Simulation summary

According to PBEsol, Y6Ni2LiCu3Al6 [P-6] has a calculated density of 5.021 g/cm3, a mean nearest-neighbour (NN) spacing of 2.693 Å, a lattice constant a of 6.932 Å, a lattice parameter c of 8.027 Å, a mean interatomic distance between copper and its 9 nearest neighbouring atoms of 2.833 Å and a mean interatomic distance between lithium and its 9 nearest neighbouring atoms of 2.901 Å.

According to HSE03, the (100) surface plane of Rh-Cu compound Rh₃Cu [I4/mmm] (9.3 Å film) has a vacuum work function of 5.0 eV.

At the PBEsol level, SrPb₂B₃P₃O₁₅ [C2] (remark: doubtful) shows a harmonic mean of the directional hole effective masses of 1.843 mₑ.

According to r²SCAN, an O dopant on a S site (O_S) in BaAl₂S₂Se₂ [Cccm] (1 in 8) has a substitution energy of -2.0 eV.

According to PBEsol, the (10-10) surface plane of lead aluminum zirconium oxide (PbAl₂ZrO₆) [P-3m1] (11.9 Å film) has an electron affinity of 3.1 eV.

According to PBEsol, the (110) surface plane of Pt-Au compound Pt₂Au [I4/mmm] (9.9 Å film) has a D(E) averaged from about 0.2 eV below to about 0.2 eV above E_F of 1.373 states/eV per atom.

According to HSE06, a slab model of the (001) surface of trinickel phosphide (about 10 Å thick, with Co for the outermost Ni) has a net magnetization of 0.3 μB/atom.

According to PET-OMat-S (machine-learned potential), ZrMo₃C₂N₂ [C2/m] (remark: without LO-TO splitting) has a maximum zone-center phonon frequency (no LO-TO splitting) of 641 1/cm.

At the rVV10 level, Br substituting for S (next to 3 Sn) in HfSnS2Se2 [C2/m] (1 in 8) (remark: doubtful: it relaxed to a cell whose proportions differ from the given one's by over 8%) shows a substitution energy of -0.4 eV.

At the r²SCAN level, the (100) Cu₂GaAsSe₄ surface [I-42m] (14.2 Å film) shows a surface formation energy of 0.5 J m-2.

According to HSE06, chromium selenide (Cr₇Se₈) [C2/m] has a largest on-site spin moment of 3.530 Bohr magnetons.

According to HSE06, a neutral Na-on-Sn antisite (Na_Sn) in Na-Sr-Sn compound Na₁₀SrSn₁₂ [I-43m] (46-atom cell) (remark: doubtful: the result may have an error that comes from the set-up or the analysis) has a largest on-site spin moment of 0.101 Bohr magnetons.

According to r²SCAN, a W dopant on a Nb site (W_Nb) in Rb₂NbSeCl₅ [I4mm] (1 in 4) has a substitution energy of 2.4 eV.

According to vdW-DF2, a neutral N-on-C antisite (next to 6 Ti) in HfTi2C2N [P3m1] (54-atom cell) has a D(E) averaged from about 0.4 eV below to about 0.4 eV above E_F of 0.251 states/eV per atom.

At the r²SCAN level, a neutral La-site vacancy (V_La) in La-Pt-In-Ga compound LaPtInGa₂ [P4/nmm] (30-atom cell) shows a D(E) averaged from about 0.4 eV below to about 0.4 eV above E_F of 0.463 states/eV per atom.

According to PBEsol, the (11-20) InAl₂PSb₂ surface [P3m1] (8.5 Å film) has an E_vac − E_VBM of 5.0 eV.

According to r²SCAN, a neutral As-on-Al antisite (next to 2 As and 2 Sb) in InAl4As3Sb2 [Cm] (30-atom cell, from the pure elements) has a formation energy E_f of 2.0 eV.

At the rSCAN level, a Ga dopant on a Mg site (Ga_Mg) (site 1 of 2) in ordered Mg₀.₇₅Cd₀.₂₅O [Pmn2₁] (1 in 12) (remark: doubtful: it includes the strain energy of another functional's geometry) shows a substitution energy of 2.5 eV.

At the LDA level, the (11-20) surface of Ba2H3I [P-3m1] (8.9 Å film) shows an electron affinity of 1.3 eV.

According to HSE03, the Ag-Zn-Ga compound AgZn₇Ga₄ [P-3m1] has a D(E) averaged from about 0.4 eV below to about 0.4 eV above E_F of 0.279 states/eV per atom.

At the PBEsol level, a neutral In-site vacancy (V_In) (site 1 of 3) in In-Sn compound In₅Sn₃ [P4/mmm] (32-atom cell) (remark: doubtful) shows a D(E) averaged from about 0.4 eV below to about 0.4 eV above E_F of 0.470 states/eV per atom.

According to r²SCAN, barium strontium indium arsenide (Ba₂SrIn₂As₄) [P-1] has a lattice constant a of 4.363 Å, a lattice constant b of 7.928 Å and a lattice parameter c of 8.654 Å.

At the r²SCAN level, K substituting for Li (site 1 of 2) in Li3IrO4 [P-1] (1 in 18) shows a lattice constant a of 3.113 Å, a lattice constant b of 5.221 Å, a lattice parameter c of 5.054 Å, a mean dopant-site bond length (CN = 6) of 2.414 Å and a volume change per atom of 7.805 %.

At the HSE06 level, the (100) ordered Ga₀.₂Al₀.₈As₀.₈Sb₀.₂ surface [I-4m2] (4.1 Å film) shows a calculated band gap E_g of 2.0 eV.

According to PBEsol, the (010) surface plane of Ti-Ta-Al compound Ti₂TaAl₃ [Cmmm] (11.9 Å film) has a vacuum work function of 4.0 eV.

According to PBEsol, inverse spinel nickel ferrite [Imma] (remark: doubtful) has a D(E) averaged from about 0.4 eV below to about 0.4 eV above E_F of 0.556 states/eV per atom, a degree of spin polarisation around E_F of -80.47 % and a largest on-site spin moment of 3.221 Bohr magnetons. In the lab, NiFe2O4 (Fd-3m) shows an ordered moment of 4.73 μB (for Fe, octahedral site, neutron diffraction).

At the HSE06 level, Co6CuAg [Pmm2] (remark: doubtful: the cell isn't fully relaxed) shows a calculated band gap E_g of 0.0 eV.

According to r²SCAN, the (110) surface of LiTiSi2O6 [C2/c] (12.6 Å film) has a largest on-site spin moment of 0.728 Bohr magnetons.

According to r2SCAN+rVV10, the (11-20) surface of Co2PtNiCu4 [P3m1] (6.4 Å film) has a net magnetization of 0.6 μB/atom.

According to HSE12+SOC, the (110) surface plane of Ti-Ni-Ga compound TiNi₂Ga [P4/mmm] (4.3 Å film) has a calculated band gap E_g of 0.0 eV.

According to PBEsol, the V-Fe-Sn-Pb compound VFe₂Sn₂Pb [Cmmm] has a V/N of 18 Å³ per atom.

According to LDA, the (100) surface of CaTl2Br4 [C2/m] (12.2 Å film) has an electron affinity of 3.2 eV.